DFT results

With MACE-MPA-0 (machine-learned potential), we obtain for RhSn2 (I4/mcm) (biaxially strained by +1% in the (001) plane) (remark: without LO-TO splitting) a maximum zone-center phonon frequency (no LO-TO splitting) of 157 cm⁻¹.

Calculations on Ba4Mg (I4/m) with PET-OMat-S (machine-learned potential) yield a wavenumber of the lowest-lying optical phonon at the Brillouin zone centre (negative if imaginary) of 39.82 cm⁻¹.

With Stillinger-Weber (force field), we obtain for ordered Hg0.8Zn0.2S (I-4m2) ([100] axis strained uniaxially by +1%) (remark: without LO-TO splitting) a maximum zone-center phonon frequency (no LO-TO splitting) of 428 cm⁻¹.

With DFT-HSE06, we obtain for PtCu3Al4 (P4/mmm) a DOS near E_F (about ±0.2 eV) of 0.204 states/eV per atom.